r²SCAN gives the V₉In₂Bi (10-10) surface [P-3c1, trigonal] a surface energy per unit area of 1.67 J/m^2.

r²SCAN gives Co₄Si₇ [R-3m, rhombohedral] a bulk modulus of 207 GPa.

r²SCAN+U predicts that Cu₃O₄ [P2₁, monoclinic] has a site magnetic moment (max.) of 0.60 Bohr magnetons, a volume magnetization μ_0M of 0.00 T and an energy change from FM to the most stable non-FM ordering of -9 meV per magnetic atom.

GGA-PBEsol gives La2BiCoTiN3 [P4/nmm] a magnetic moment of 0.00 μB per atom.